First-principles data

Ba2V2Se2OF2 (space group #139) (uniaxial strain ∥ [100]: +1.5%, transverse dimensions constant) was studied in DFT-r2SCAN (remark: not the ground state; without LO-TO splitting), where its ω_max(Γ) equals 356 cm-1. Within DFT-r2SCAN, InGaPSb (space group #156) is found to have a lattice constant a of 4.225 angstrom, a lattice parameter c of 7.091 angstrom, a crystallographic density Dx of 5.110 g/cm^3, a mean nearest-neighbor separation of 2.565 angstrom, a minimum distance from In to its nearest neighbors of 2.552 angstrom and a longest In–neighbour distance in the first coordination sphere of 2.730 angstrom.